- Co3Mn3V2O16 (space group P1): r2SCAN+U shifted to the HSE06 gap calculated onset above band gap 0.03 eV, onset of direct absorption at 10 per μm 2.75 eV, direct absorption at 589 nm 0.00 per μm, efficiency of an ideal solar cell 0.5 μm thick by direct absorption 12.4 %